DFT results

| Crystal | Space group | System | Method | Result |
|---|---|---|---|---|
| tetragonal NbAs | I4_1md, #109 | applied [100]–[001] shear of +1.8% | LDA | E_strain 1.259 meV atom⁻¹; shear stress 1.506 GPa |
| trigonal ScLaPt2Al2 | P-3m1, #164 | at 4 GPa | HSE06 | calculated bandgap energy 0.00 eV |